Computed values

LDA gives Lu2Se3 (space group C2/m) a ΔHf of -1.81 eV atom⁻¹.
rMS-RPBEl predicts that ZrTiCSe (space group R3m) has a mean atomic volume of 14.9 Å^3/atom.